Computed values

crystal & space group & theory & net magnetic moment μ [μB per atom] \\
\hline
tetragonal MnIn & P4/mmm & LDA & 1.26 \\